{"compound": "reduced-density amorphous InGaZnO4 (ρ = 5.24 g cm⁻³)", "system": "In atom (bonded to 5 O; 3.33 Å from the defect) at interstitial H (charge -1; as H on metal; nearest metals Zn at 1.8 Å, In at 1.9 Å, Zn at 2.7 Å, Ga at 2.7 Å and In at 2.8 Å)", "method": "LAK on r²SCAN geometries", "remark": "such values missed their lab check, which had only other elements; a learned potential made the glass; usually not the lowest form at this charge; includes a lasting rearrangement of the glass", "¹¹⁵In C_Q [MHz]": -230}
{"compound": "β-Si3N4(0001) with 6.0 NH2 and 6.0 NH per nm²", "system": "C atom (in C4H12NSi; bonded to 3 H and C; one of 2 alike) of the adsorbed product of the step N-H* + SiH2(NEt2)2 → N-SiH2(NEt2)* + HNEt2, coverage 0.67 per nm²", "method": "r²SCAN+rVV10", "remark": "the product may have lower forms", "d(C–H) [angstrom]": 1.09, "d(C–C) [angstrom]": 1.53, "height above the topmost non-hydrogen atom of the adsorbate-free surface [angstrom]": 3.3}